Computed values

With DFT-PBEsol, we obtain for Pd5Zn (#123) a volume of 14.3 Å³ per atom.

Calculations on Ba2P2O5 (#123) with DFT-HSE06 yield a calculated band gap of 0.00 eV.

Calculations on Ti5In (#65) (+0.75% uniaxial strain along [010]) with DFT-r2SCAN yield a volume of 17.9 Å³ per atom.

Calculations on Ta3C2 (#63) with AM05 yield a density of states within about 0.2 eV of the Fermi level of 0.386 states/eV per atom.

With DFT-r2SCAN, we obtain for PdCuIn2 (#187) a volume of 18.0 Å³ per atom.

Calculations on AgCuAlInSe4 (#82) with MACE-MPA-0 (machine-learned potential) yield a lowest optical phonon at the zone centre (negative if imaginary) of 40.32 cm⁻¹.

With MS2, we obtain for a nanosheet of HfS2 a calculated smallest direct gap of 2.322 eV.

With DFT-r2SCAN, we obtain for alpha-Fe2O3 (#167) (at 2.5 GPa) (remark: doubtful: the run may have ended in a false, metastable or unconverged electronic or spin state) a change in volume of -16.29 %.